| formula | space group | measured | method | formation enthalpy [eV/atom] |
|---|---|---|---|---|
| silicon dioxide | P1 | SiO2 (alpha quartz, P3121): formation enthalpy = -910.94 kJ/mol | DFT (PBEsol) | -2.8 |